Computed values

compound & theory & minimum interfacial distance [Å] & interface dipole [eV] \\
\hline
bcc W (110) on an AgScO$_2$ (01$\bar{1}$2) substrate, fit 2 & r2SCAN+rVV10 & 2.11 & 1.42 \\